{"compound": "initially bare monoclinic WO3(001), after adsorbing 2.8 HF per nm²", "system": "1.08 nm² cell", "method": "r2SCAN+rVV10", "remark": "from a provisional projection", "mean ICOHP for F-W pairs where the added F binds to 1 W [eV]": -5.63, "mean ICOBI per F–W bond, added F with 1 W neighbours": 0.63}